First-principles data

## ordered AlSb0.5As0.5 (No. 115), Ar interstitial, ordered alloy
r2SCAN+rVV10 results
net atomic charge of Ar from Bader analysis, defect charge state +2: -0.09 e
net atomic charge of Ar from Bader analysis, defect charge state 0: -0.22 e